Calculated properties

r²SCAN+rVV10 gives monoclinic Lu2SiO5(20-1) on top of hexagonal Zr2N2S(0001) an ideal work of separation (W_sep) of 1.65 J/m2, a shortest nearest-neighbour distance across the interface of 1.83 Å and a potential step due to the interface dipole of -0.38 eV.
r²SCAN+rVV10 predicts that Cd(0001)/Al-terminated AlB2(0001) (aluminium diboride type) has a separation work of 0.93 J/m2, a work of adhesion (capped at twice the metal surface energy) of 0.92 J/m2, a contact angle (CA) of 0 ° and an equilibrium interface separation deq of 2.58 Å.